Compound	Symmetry	System	Functional	Result
LaAuO3	Pm-3m	-	SevenNet-l3i5 (machine-learned potential)	enthalpy of formation -1.39 eV atom⁻¹
Pu4SeS3	Pm-3m	+1.6% biaxial strain in the (001) plane	PBEsol+SOC	magnetization M 2.50 Bohr magnetons per atom